First-principles data

Task: estimate the binary-encounter-Bethe (BEB) theory on Hartree-Fock orbitals with an ωB97M-V threshold result for gaseous InCl2(NHtBu) (name: (tert-butylamido)dichloroindium) (remark: not checked against measurements).
Answer: total electron-impact ionization cross section at 10 eV 0.135 Å², total electron-impact ionization cross section at 12 eV 0.423 Å², total electron-impact ionization cross section at 15 eV 2.34 Å², total electron-impact ionization cross section at 20 eV 7.24 Å², total electron-impact ionization cross section at 30 eV 14.2 Å² and total electron-impact ionization cross section at 50 eV 20.4 Å²

Task: estimate the binary-encounter-Bethe (BEB) theory on Hartree-Fock orbitals with an ωB97M-V threshold result for gaseous TiOCl (name: chlorooxotitanium) (remark: not checked against measurements; its ionization threshold is unsure; Hartree-Fock's electronic state may differ from DFT's).
Answer: total electron-impact ionization cross section at 10 eV 0.0771 Å², total electron-impact ionization cross section at 12 eV 0.222 Å², total electron-impact ionization cross section at 15 eV 1.35 Å², total electron-impact ionization cross section at 20 eV 3.30 Å², total electron-impact ionization cross section at 30 eV 5.70 Å² and total electron-impact ionization cross section at 50 eV 7.69 Å²

Q: What does binary-encounter-Bethe (BEB) theory on Hartree-Fock orbitals with an ωB97M-V threshold give for gaseous SnF2I (name: difluoroiodotin) (remark: not checked against measurements)?
A: The total electron-impact ionization cross section at 10 eV is 0.0233 Å², the total electron-impact ionization cross section at 12 eV is 0.440 Å², the total electron-impact ionization cross section at 15 eV is 1.67 Å², the total electron-impact ionization cross section at 20 eV is 3.73 Å², the total electron-impact ionization cross section at 30 eV is 6.71 Å² and the total electron-impact ionization cross section at 50 eV is 9.00 Å².

Task: estimate the binary-encounter-Bethe (BEB) theory on Hartree-Fock orbitals with an ωB97M-V threshold result for gaseous VCl4 (name: vanadium tetrachloride) (remark: not checked against measurements; its ionization threshold is unsure; Hartree-Fock's electronic state may differ from DFT's).
Answer: total electron-impact ionization cross section at 10 eV 0.0899 Å², total electron-impact ionization cross section at 12 eV 0.764 Å², total electron-impact ionization cross section at 15 eV 2.09 Å², total electron-impact ionization cross section at 20 eV 5.93 Å², total electron-impact ionization cross section at 30 eV 10.8 Å² and total electron-impact ionization cross section at 50 eV 14.7 Å²

Task: estimate the binary-encounter-Bethe (BEB) theory on Hartree-Fock orbitals with an ωB97M-V threshold result for gaseous GeMe2(OMe)2 (name: dimethoxydimethylgermane) (remark: not checked against measurements).
Answer: total electron-impact ionization cross section at 10 eV 0.0212 Å², total electron-impact ionization cross section at 12 eV 0.308 Å², total electron-impact ionization cross section at 15 eV 1.43 Å², total electron-impact ionization cross section at 20 eV 4.94 Å², total electron-impact ionization cross section at 30 eV 10.6 Å² and total electron-impact ionization cross section at 50 eV 15.7 Å²

Q: What does binary-encounter-Bethe (BEB) theory on Hartree-Fock orbitals with an ωB97M-V threshold give for gaseous AlMe2(O2CH) (name: (formato)dimethylaluminium) (remark: not checked against measurements)?
A: The total electron-impact ionization cross section at 10 eV is 0.00677 Å², the total electron-impact ionization cross section at 12 eV is 0.303 Å², the total electron-impact ionization cross section at 15 eV is 1.18 Å², the total electron-impact ionization cross section at 20 eV is 3.87 Å², the total electron-impact ionization cross section at 30 eV is 8.03 Å² and the total electron-impact ionization cross section at 50 eV is 11.7 Å².

Task: estimate the binary-encounter-Bethe (BEB) theory on Hartree-Fock orbitals with an ωB97M-V threshold result for gaseous CoF(CO)2 (name: dicarbonylfluorocobalt) (remark: not checked against measurements; Hartree-Fock's electronic state may differ from DFT's).
Answer: total electron-impact ionization cross section at 10 eV 0.0547 Å², total electron-impact ionization cross section at 12 eV 0.172 Å², total electron-impact ionization cross section at 15 eV 0.388 Å², total electron-impact ionization cross section at 20 eV 1.34 Å², total electron-impact ionization cross section at 30 eV 3.84 Å² and total electron-impact ionization cross section at 50 eV 6.61 Å²

Task: estimate the binary-encounter-Bethe (BEB) theory on Hartree-Fock orbitals with an ωB97M-V threshold result for gaseous SbF2 (name: antimony difluoride) (remark: not checked against measurements).
Answer: total electron-impact ionization cross section at 10 eV 0.152 Å², total electron-impact ionization cross section at 12 eV 0.394 Å², total electron-impact ionization cross section at 15 eV 0.776 Å², total electron-impact ionization cross section at 20 eV 1.66 Å², total electron-impact ionization cross section at 30 eV 3.37 Å² and total electron-impact ionization cross section at 50 eV 4.92 Å²